formula	space group	case	method	remark	result
β-Si3N4(0001) slab terminated by 6.0 NH2 and 6.0 NH per square nanometer of surface	-	O atom (in C6H15O3Si; bonded to C and Si; accepting an H bond from N; one of 3 alike) of the adsorbed product of the step N-H* + Si(OEt)4 → N-Si(OEt)3* + EtOH, coverage 0.67 × 10¹⁴ cm⁻²	PBEsol ΔSCF on r2SCAN+rVV10 geometries	not checked against measurements; the product may have lower forms	binding-energy shift ΔEb of the O 1s photoelectron line from that of O bound to C and Si in gaseous tetraethyl orthosilicate (TEOS) -1.25 eV
decomposition of chemisorbed or physisorbed CH3NH to surface-bound CH2NH and H on Ni/Si-terminated NiSi(111)	-	-	RPBE//rev-vdW-DF2	the barrier may be too low, as DFT didn't follow the whole path	reaction barrier measured from the adsorbed reactant 1.12 eV
amorphous Al2O3 with 7.2 OH per nm²	-	MoO2Cl2 adsorbed on a full inhibitor layer of HCOOH (bound by HCOOH + OH* → CHO2* + H2O; 4.5 per nm²), less one molecule per cell,, 1.11 nm² cell, gas at 10 Pa	transition-state theory on ωB97M-V//r2SCAN+rVV10	not checked against measurements; one patch of a glass that a learned potential made; the slab has a lower form; with estimated vibrations	log10(equilibrium coverage) of the molecularly adsorbed species at 400 °C, as a fraction of sites and with reactions neglected -7.6
the gas-phase dissociative ionization e⁻ + SbHBr → SbBr⁺ + H + 2 e⁻	-	-	B2GP-PLYP-D3(BJ)//ωB97X-D3(BJ)	not checked against measurements	thermochemical threshold Eth(0 K) 10.59 eV
RuSi	Pm-3m	randomly distributed Si vacancies, 24% of Si sites, equivalent to 11.8 per 100 total lattice sites	LDA on PBEsol geometries	-	DOS at EF 0.69 states/(eV atom)
Mn + Tc system (two neutral atoms in free space)	-	most stable electronic state found, E = 0 for the dissociated atoms	scalar-relativistic CCSD(T)	not checked against measurements; less sure, as one determinant describes the pair poorly	interatomic potential energy U(r) at r = 1.4 Å 9.597 eV; interatomic potential energy U(r) at r = 1.5 Å 4.886 eV; interatomic potential energy U(r) at r = 1.6 Å 2.306 eV; interatomic potential energy U(r) at r = 1.8 Å 1.394 eV; interatomic potential energy U(r) at r = 2 Å 0.668 eV
P42/nmc tetragonal ZrO2, Sc on 6.25% of cation sites, compensating O vacancies on 1.56% of O sites	-	in-plane cell vectors of the polar phase's (001) plane scaled by -1% biaxial strain, own orientation of lowest energy, one special quasi-random Zr30Sc2O63 cell	r2SCAN+rVV10	not checked against measurements	mean electronic dielectric constant 5.06
WAl4	Cm	r2SCAN structure, axes c < a < b	HSE06 + Boltzmann transport with a constant relaxation time	the same calculation in r2SCAN missed its lab check on Hall coefficients for a constant mean free path; the mean Hall coefficient's sign depends on the scattering that is assumed; so anisotropic that a polycrystal's value can lie far from the mean	orientation-averaged normal Hall coefficient at 295 K (low field, negative for n-type conduction) -5.46 ×10⁻¹⁰ m³/C